First-principles data

Compound & Symmetry & Functional & CBM effective mass [mₑ] \\
\hline
Zn$_{4}$CdS$_{2}$Te$_{3}$ & Cm & r²SCAN & 0.13 \\